First-principles data

bare Cu(100), ordered monolayer of the thiol C6H5F9S (R-SH → RS* + ½ H2, R = 1H,1H,2H,2H-perfluorohexyl), 2.63 molecules per nm², 1 per cell by optB88-vdW on rev-vdW-DF2 geometries (remark: this kind of calculation missed its lab check; without the metal adatoms that real thiolates bind; such changes were mostly too negative; noisy by about 0.05 eV) => work function shift relative to the uncoated surface -0.69 eV